| compound | space group | functional | result |
|---|---|---|---|
| Y3MgCuAu2In2 | Amm2, No. 38 | r²SCAN | number of 4d electrons per yttrium atom in filled states 2.2; Y 4d-band center vs. E$_F$ (occupied states) -2.25 eV; number of 3d electrons per copper atom in filled states 9.7; Cu 3d-band center vs. E$_F$ (occupied states) -3.29 eV; number of 5d electrons per gold atom in filled states 9.5; Au 5d-band center vs. E$_F$ (occupied states) -5.15 eV |
| Cs$_2$Li$_4$BiSb | Pmm2 | r2SCAN+rVV10 | number of 5s electrons per antimony atom in filled states 1.7; VBM-referenced center of mass of the occupied Sb 5s partial DOS -8.13 eV; number of 5p electrons per antimony atom in filled states 4.9; VBM-referenced center of mass of the occupied Sb 5p partial DOS -1.27 eV |
| Tl$_2$CuCdF$_6$ | I4/mmm | r2SCAN+U | number of 6s electrons per thallium atom in filled states 1.9; VBM-referenced center of mass of the occupied Tl 6s partial DOS -2.13 eV; number of 6p electrons per thallium atom in filled states 0.5; VBM-referenced center of mass of the occupied Tl 6p partial DOS -3.08 eV; number of 3d electrons per copper atom in filled states 9.1; VBM-referenced center of mass of the occupied Cu 3d partial DOS -3.02 eV |
| CaInP | Pnma | r2SCAN+rVV10 | number of 5s electrons per indium atom in filled states 1.5; VBM-referenced center of mass of the occupied In 5s partial DOS -5.28 eV; number of 5p electrons per indium atom in filled states 2.0; number of 3p electrons per phosphorus atom in filled states 4.2; VBM-referenced center of mass of the occupied P 3p partial DOS -3.34 eV |
| Pb2MgUO6 | P21/c | r²SCAN | number of 5f electrons per uranium atom in filled states 2.5; VBM-referenced center of mass of the occupied U 5f partial DOS -2.39 eV; number of 2p electrons per oxygen atom in filled states 4.8; VBM-referenced center of mass of the occupied O 2p partial DOS -2.58 eV |
| Ca3MgTe4 | Cmmm | r2SCAN+rVV10 | number of 5s electrons per tellurium atom in filled states 1.8; VBM-referenced center of mass of the occupied Te 5s partial DOS -10.22 eV; number of 5p electrons per tellurium atom in filled states 5.4; VBM-referenced center of mass of the occupied Te 5p partial DOS -1.77 eV |
| CaRuSi$_2$ | P2$_1$/m | r²SCAN | number of 4d electrons per ruthenium atom in filled states 7.7; Ru 4d-band center vs. E$_F$ (occupied states) -2.69 eV; number of 3p electrons per silicon atom in filled states 3.0; Si 3p-band center vs. E$_F$ (occupied states) -3.43 eV |
| Sc$_2$MgAu | P4/mmm | r²SCAN | number of 3d electrons per scandium atom in filled states 2.0; Sc 3d-band center vs. E$_F$ (occupied states) -1.64 eV; number of 5d electrons per gold atom in filled states 9.6; Au 5d-band center vs. E$_F$ (occupied states) -5.07 eV |
| NdPt$_4$In | F-43m | r²SCAN | number of 5d electrons per neodymium atom in filled states 2.3; Nd 5d-band center vs. E$_F$ (occupied states) -3.56 eV; number of 5d electrons per platinum atom in filled states 9.0; Pt 5d-band center vs. E$_F$ (occupied states) -3.46 eV; number of 5s electrons per indium atom in filled states 1.3; In 5s-band center vs. E$_F$ (occupied states) -5.52 eV |
| NdSe$_2$ | P2$_1$/c | r2SCAN+rVV10 | number of 5d electrons per neodymium atom in filled states 1.9; number of 4p electrons per selenium atom in filled states 4.5; VBM-referenced center of mass of the occupied Se 4p partial DOS -3.06 eV |
| CaZnP$_{14}$ | Pnma | r²SCAN | number of 3d electrons per zinc atom in filled states 10; VBM-referenced center of mass of the occupied Zn 3d partial DOS -6.70 eV; number of 3p electrons per phosphorus atom in filled states 3.5; VBM-referenced center of mass of the occupied P 3p partial DOS -3.85 eV |
| KPdUSe$_3$ | Cmcm | r2SCAN+rVV10 | number of 3p electrons per potassium atom in filled states 6.0; VBM-referenced center of mass of the occupied K 3p partial DOS -14.03 eV; number of 4d electrons per palladium atom in filled states 9.2; VBM-referenced center of mass of the occupied Pd 4d partial DOS -2.33 eV; number of 6d electrons per uranium atom in filled states 2.7; number of 5f electrons per uranium atom in filled states 2.9 |
| KTlTaBr6 | P-31c | r2SCAN+rVV10 | number of 4p electrons per bromine atom in filled states 5.4; VBM-referenced center of mass of the occupied Br 4p partial DOS -3.78 eV |
| Hf$_6$InSb$_2$ | P-62m | r²SCAN | number of 5d electrons per hafnium atom in filled states 3.1; Hf 5d-band center vs. E$_F$ (occupied states) -1.90 eV; number of 5s electrons per indium atom in filled states 1.1; In 5s-band center vs. E$_F$ (occupied states) -6.70 eV; number of 5p electrons per indium atom in filled states 2.6; In 5p-band center vs. E$_F$ (occupied states) -2.63 eV |
| Ba$_3$TiNb$_4$O$_{15}$ | P4bm | r²SCAN | number of 5p electrons per barium atom in filled states 5.9; VBM-referenced center of mass of the occupied Ba 5p partial DOS -10.57 eV; number of 3d electrons per titanium atom in filled states 2.0; VBM-referenced center of mass of the occupied Ti 3d partial DOS -2.79 eV; number of 4d electrons per niobium atom in filled states 2.5; VBM-referenced center of mass of the occupied Nb 4d partial DOS -3.69 eV |
| Ta$_4$NiIr | I422 | r²SCAN | number of 5d electrons per tantalum atom in filled states 4.0; Ta 5d-band center vs. E$_F$ (occupied states) -2.29 eV; number of 3d electrons per nickel atom in filled states 8.7; Ni 3d-band center vs. E$_F$ (occupied states) -2.62 eV; number of 5d electrons per iridium atom in filled states 7.8; Ir 5d-band center vs. E$_F$ (occupied states) -4.17 eV |
| Na$_2$TlUCl$_6$ | R3 | r2SCAN+U | number of 3p electrons per chlorine atom in filled states 5.5; VBM-referenced center of mass of the occupied Cl 3p partial DOS -3.97 eV |
| La$_4$RuCu | C2/c | r²SCAN | number of 3d electrons per copper atom in filled states 9.7; Cu 3d-band center vs. E$_F$ (occupied states) -3.06 eV |
| PdGeIrO$_6$ | P-31c | r²SCAN | number of 5d electrons per iridium atom in filled states 6.4; Ir 5d-band center vs. E$_F$ (occupied states) -4.21 eV; number of 2p electrons per oxygen atom in filled states 4.9; O 2p-band center vs. E$_F$ (occupied states) -4.46 eV |
| RbMnW$_2$O$_8$ | C2/m | r2SCAN+U | number of 4p electrons per rubidium atom in filled states 6.0; VBM-referenced center of mass of the occupied Rb 4p partial DOS -8.67 eV; number of 3d electrons per manganese atom in filled states 4.8; VBM-referenced center of mass of the occupied Mn 3d partial DOS -3.48 eV; number of 5d electrons per tungsten atom in filled states 3.1; VBM-referenced center of mass of the occupied W 5d partial DOS -4.05 eV |
| CuAlI$_2$Cl$_2$ | C2 | r2SCAN+rVV10 | number of 3d electrons per copper atom in filled states 9.9; VBM-referenced center of mass of the occupied Cu 3d partial DOS -0.65 eV; number of 3p electrons per aluminum atom in filled states 1.6; number of 5p electrons per iodine atom in filled states 5.3; VBM-referenced center of mass of the occupied I 5p partial DOS -2.61 eV; number of 3p electrons per chlorine atom in filled states 5.5 |
| Ag$_6$V$_2$O$_5$(AsO$_4$)$_2$ | C2/c | r²SCAN | number of 4d electrons per silver atom in filled states 9.9; VBM-referenced center of mass of the occupied Ag 4d partial DOS -1.80 eV; number of 3d electrons per vanadium atom in filled states 2.9; VBM-referenced center of mass of the occupied V 3d partial DOS -4.22 eV; number of 4s electrons per arsenic atom in filled states 0.5; VBM-referenced center of mass of the occupied As 4s partial DOS -9.64 eV |
| CaLaNi$_4$In$_2$ | Pmm2 | r²SCAN | number of 5s electrons per indium atom in filled states 1.3; In 5s-band center vs. E$_F$ (occupied states) -5.83 eV; number of 5p electrons per indium atom in filled states 2.4; In 5p-band center vs. E$_F$ (occupied states) -2.45 eV |
| EuSn(PO$_4$)$_2$ | C2/m | r²SCAN | number of 5p electrons per tin atom in filled states 0.7; Sn 5p-band center vs. E$_F$ (occupied states) -9.58 eV; number of 3p electrons per phosphorus atom in filled states 1.0; P 3p-band center vs. E$_F$ (occupied states) -9.42 eV; number of 2p electrons per oxygen atom in filled states 4.7; O 2p-band center vs. E$_F$ (occupied states) -7.05 eV |